r2SCAN run on (10-10) NiAs-type TiSe surface (P6_3/mmc), outermost layer Se, subsurface 2 Ti finished: E_vac − EF = 4.02 eV
r2SCAN run on manganese iron silicide MnFe3Si8 (P4/mmm), (104) slab, outermost layer 4 Si, subsurface MnFe3 finished: E_vac − EF = 4.49 eV
r2SCAN run on (101) double perovskite Sr2MgReO6 surface, outermost layer half a plane of Mg, subsurface O finished: E_vac − EF = 2.19 eV
r2SCAN+rVV10 run on (001) La4GeAsSe2 surface (P2/m), outermost layer half a plane of La, subsurface GeSe, 2 La and AsSe finished: E_vac − EF = 1.71 eV
r2SCAN+rVV10 run on lanthanum yttrium scandium telluride La3Y2ScTe6 (C2/m), (001) slab, outermost layer Te, subsurface Sc finished: E_vac − EF = 4.17 eV
r2SCAN run on barium manganese iridium oxide Ba2MnIr3O12 (R-3m), (10-11) slab, outermost layer 3 O, subsurface MnIr2 finished: E_vac − EF = 5.24 eV
r2SCAN run on (100) intermetallic Ba2Ag3AlSn4 surface (P-4m2), outermost layer BaAgAlSn2, subsurface BaAg2Sn2 finished: E_vac − EF = 3.71 eV
r2SCAN run on lithium ytterbium arsenide LiYbAs (Pnma), (001) slab, outermost layer Li, subsurface As finished: E_vac − EF = 3.02 eV
r2SCAN run on (100) intermetallic Fe8Al surface (I4/mmm), outermost layer 3 Fe, subsurface 3 Fe finished: E_vac − EF = 3.73 eV
r2SCAN run on Ho5Ge3C (P63/mcm), (10-10) surface, ending in Ge over Ho finished: E_vac − EF = 4.81 eV
r2SCAN run on (100) intermetallic Pd3Pt2Ag surface (P4/mmm), outermost layer half a plane of Pt2Ag, subsurface 3 Pd finished: E_vac − EF = 4.84 eV
r2SCAN run on (010) intermetallic Fe5Ga3 surface (Cmmm), outermost layer half a plane of Ga, subsurface 2 Fe finished: E_vac − EF = 4.26 eV
r2SCAN+rVV10 run on copper tin arsenide CuSn2As3 (Cc), (001) slab, outermost layer Cu, subsurface 2 Sn finished: E_vac − EF = 4.36 eV
r2SCAN run on PrMn2Si2 (I4/mmm), (101) surface, ending in Mn over Si finished: E_vac − EF = 4.13 eV
r2SCAN run on (10-11) intermetallic Ba2Sr6Ca3 surface (R-3m), outermost layer Sr, subsurface Ca, Ba, Sr, Sr, Sr, Ca and Sr finished: E_vac − EF = 2.67 eV
r2SCAN run on (110) intermetallic La2CoGa6 surface (Fm-3m), outermost layer 2 Ga, subsurface La2CoGa2 finished: E_vac − EF = 3.91 eV
r2SCAN run on Nb3Ir (Pm-3n), (110) surface, ending in Nb over Nb and Ir finished: E_vac − EF = 3.98 eV
r2SCAN run on zirconium copper telluride Zr6CuTe2 (P-62m), (11-20) slab, outermost layer 2 Zr, subsurface CuTe2 finished: E_vac − EF = 2.98 eV
r2SCAN run on (001) intermetallic NiGa5 surface (I4/mcm), outermost layer 2 Ga, subsurface Ni finished: E_vac − EF = 4.32 eV
r2SCAN run on scandium aluminum oxide Sc3AlO (Cmcm), (001) slab, outermost layer ScAl, subsurface Sc finished: E_vac − EF = 3.82 eV
r2SCAN run on (115) ordered Sr0.05Ca0.95 surface (P4/mmm), outermost layer SrCa19, subsurface SrCa19 finished: E_vac − EF = 3.04 eV
r2SCAN run on (101) intermetallic LaMg2AuGa surface (I4mm), outermost layer Mg, subsurface Au finished: E_vac − EF = 3.49 eV
r2SCAN run on tungsten nickel phosphide W2NiP3 (C2/m), (100) slab, outermost layer half a plane of P, subsurface 2 Ni finished: E_vac − EF = 5.11 eV
r2SCAN run on (10-10) intermetallic Ni2Ga3 surface (P-3m1), outermost layer NiGa, subsurface NiGa finished: E_vac − EF = 4.45 eV
r2SCAN run on lithium neodymium silicide Li2Nd2Si3 (Cmcm), (010) slab, outermost layer 2 Li, subsurface Si finished: E_vac − EF = 3.21 eV
r2SCAN run on (100) intermetallic Fe3NiAl4 surface (P4/mmm), outermost layer half a plane of Al, subsurface Fe3Ni finished: E_vac − EF = 4.13 eV
r2SCAN run on (010) intermetallic CaPdSn2 surface (Cmcm), outermost layer Ca, subsurface 2 Sn finished: E_vac − EF = 3.00 eV
r2SCAN run on tin molybdenum oxide SnMoO4 (I4_1md), (101) slab, outermost layer Sn, subsurface O finished: E_vac − EF = 3.95 eV
r2SCAN run on (10-11) α-CaGe2 surface, outermost layer half a plane of Ca, subsurface Ge finished: E_vac − EF = 3.62 eV
r2SCAN run on Cu10Hg3Zn2Sn5S20 (C2), (001) surface, ending in Hg over S, Cu, S, Sn and S finished: E_vac − EF = 5.56 eV
r2SCAN run on Zr4NiP (P4/mcc), (100) surface, ending in Zr over P finished: E_vac − EF = 2.94 eV
r2SCAN run on yttrium gallium antimonide Y10Ga3Sb3 (P-62m), (10-10) slab, outermost layer GaSb, subsurface 2 Y finished: E_vac − EF = 4.04 eV